Computed values

At the r2SCAN meta-GGA level, Cs2KCu44Ag6 (P-3m1) shows a formation energy per atom of 0.0 eV per atom. According to r2SCAN+rVV10, BaLa₈ (C2/m) has a formation energy per atom of 0.0 eV per atom. According to r2SCAN meta-GGA, Zr3GaBiN2 (P21/m) has a formation energy per atom of -1.2 eV per atom. In experiments on SnO2 (tetragonal, P42/mnm), the formation enthalpy is -580.7 kJ/mol (298 K). At the r2SCAN meta-GGA level, cubic stannic oxide (Pa-3) shows a formation energy per atom of -1.8 eV per atom.